Simulation summary

TiW2(101) surface [I4/mmm, #139], 11.9 Å film | HSE12s | density of states within about 0.2 eV of the Fermi level: 0.634 states/eV per atom
Hf2Zr2N3 [C2/m, #12] | HSE12s+SOC | density of states within about 0.2 eV of the Fermi level: 0.333 states/eV per atom
NiAu4Cu5(101) surface [P4/mmm, #123], 11.0 Å film | r²SCAN (remark: doubtful) | density of states within about 0.2 eV of the Fermi level: 0.500 states/eV per atom
Cu2GeSSe2 [Imm2, #44] | PBEsol | density of states within about 0.2 eV of the Fermi level: 0.184 states/eV per atom | shear modulus (Hill average): 28.84 GPa | Young's modulus (Hill average): 76.66 GPa | Poisson's ratio (Hill average): 0.329 | longitudinal speed of sound in a polycrystal: 4.588 km/s | transverse speed of sound in a polycrystal: 2.316 km/s